Calculated properties

We ran RPA@r2SCAN on Au2 Sb1 Tl1 (space group P4/mmm, tetragonal) (remark: doubtful: it includes the strain energy of another functional's geometry) and found that its ΔH$_f$ is 0.04 eV atom⁻¹.
We ran GGA-PBEsol on Li1 O2 Y1 (space group P6$_3$/mmc, hexagonal) and found that its ΔH$_f$ is -2.92 eV atom⁻¹.
We ran MACE-MPA-0 (machine-learned potential) on Ir2 Ru1 Zr1 (space group P4/mmm, tetragonal) and found that its ΔH$_f$ is -0.54 eV atom⁻¹.
We ran SOGGA on La3 Pb4 (space group Immm, orthorhombic) (remark: doubtful: it includes the strain energy of another functional's geometry) and found that its ΔH$_f$ is -0.46 eV atom⁻¹. Measurements on La3 Pb4 (phase not stated) find a formation enthalpy of -448.1 kJ/mol, or -0.6635 eV/atom (direct isoperibol calorimetry).
When Al1 K1 Se2 (space group I$\bar{4}$2d, tetragonal) is calculated with GGA-PBEsol, the ΔH$_f$ is -1.08 eV atom⁻¹.
When Ga6 La3 Sc1 Ti5 (space group F222, orthorhombic) is calculated with r²SCAN (remark: doubtful: it includes the strain energy of another functional's geometry), the ΔH$_f$ is -0.47 eV atom⁻¹.
When Ag2 In1 Sb1 Se4 (space group Ama2, orthorhombic) is calculated with GGA-PBEsol, the ΔH$_f$ is -0.17 eV atom⁻¹.
When Al3 Cd2 Fe1 Ga3 (space group P$\bar{6}$2m, hexagonal) is calculated with GGA-PBEsol, the ΔH$_f$ is 0.00 eV atom⁻¹.
When Ag2 Al1 Ba1 Mg1 (space group C2, monoclinic) is calculated with N12 (remark: doubtful: it includes the strain energy of another functional's geometry), the ΔH$_f$ is -0.11 eV atom⁻¹.
We ran HSE on Au5 Ba1 (space group P6/mmm, hexagonal) and found that its ΔH$_f$ is -0.30 eV atom⁻¹.
We ran LDA on Cd3S2Te (space group Cc) (remark: doubtful: it includes the strain energy of another functional's geometry) and found that its ΔH$_f$ is -0.54 eV atom⁻¹.
We ran r2SCAN+rVV10 on Mo8 Nb2 Ta1 (space group C2/m, monoclinic) and found that its ΔH$_f$ is -0.11 eV atom⁻¹.
We ran r²SCAN on Al9 Co1 Ru1 W1 (space group R3, rhombohedral) (remark: doubtful: it includes the strain energy of another functional's geometry) and found that its ΔH$_f$ is -0.27 eV atom⁻¹.
When C7H5As (space group Pc) is calculated with rVV10, the ΔH$_f$ is 0.20 eV atom⁻¹.
We ran r2SCAN+D3(BJ) on Nb1 Re2 S3 Se3 (space group P3m1, trigonal) and found that its ΔH$_f$ is -0.56 eV atom⁻¹.
When CdTe (space group P6422) is calculated with vdW-DF2, the ΔH$_f$ is -0.36 eV atom⁻¹. Experimentally, CdTe (F-43m) has a formation enthalpy of -92.5 kJ/mol (single crystal, 298 K).
When CeNi3B2 (space group P6/mmm) is calculated with SOGGA, the ΔH$_f$ is -0.41 eV atom⁻¹.
When Ti4SnSb (space group P-6m2) is calculated with RPA@r2SCAN, the ΔH$_f$ is -0.40 eV atom⁻¹.
We ran MACE-MPA-0 (machine-learned potential) on Al1 Cr3 Fe1 Se8 Zn1 (space group R3m, rhombohedral) (remark: not the ground state) and found that its ΔH$_f$ is -0.54 eV atom⁻¹.
We ran MACE-MPA-0 (machine-learned potential) on Cu2ZnGeS2Se2 (space group C2) and found that its ΔH$_f$ is -0.41 eV atom⁻¹.
When Be6 Cd1 Hg1 Te8 (space group F$\bar{4}$3m, cubic) is calculated with HSE, the ΔH$_f$ is -0.41 eV atom⁻¹.
We ran SCAN on Fe1 In1 Mn2 N1 (space group P4/mmm, tetragonal) (remark: doubtful: it relaxed to a cell whose proportions differ from the given one's by over 8%) and found that its ΔH$_f$ is -0.22 eV atom⁻¹.
When B4PAsBiSb (space group Pm) is calculated with r²SCAN, the ΔH$_f$ is 0.29 eV atom⁻¹.
When Cu2 Lu1 Mg1 (space group P4/mmm, tetragonal) is calculated with r2SCAN-L (remark: doubtful: it includes the strain energy of another functional's geometry), the ΔH$_f$ is -0.15 eV atom⁻¹.